Simulation summary

1. α-cristobalite SiO2(101) with a single-silanol density of 4.9 nm⁻², band of the antisymmetric C-H stretch of CH3 bonded to N (the lower in wavenumber of 2 such; 2 modes per cell) at the reacting site after the step Al-O-H* + Hf(NMe2)4 → Al-O-Hf(NMe2)3* + HNMe2 (earlier: AlMe3 monomer binds at O-H and loses Me as CH4, then H2O replaces the grafted group's Me with OH, releasing CH4 (twice)), simulation cell of 1.6 nm²: r²SCAN+rVV10 (remark: not checked against measurements; the product may have lower forms) out-of-plane IR intensity per cell 6.9 km/mol
2. (2×1) Si(001) with H termination everywhere else, band of the twist of GeH2 bonded to Ge and Si (mixed with the wag of GeH2 bonded to Ge and Si; one mode per cell) at the reacting site after the step Ge2H6(g) → Ge2H5* + H* (at the two atoms of one dimer (bare Si and bare Si)), simulation cell of 2.4 nm²: DFT-PBEsol (remark: not checked against measurements; the product may have lower forms) out-of-plane IR intensity per cell 14 km/mol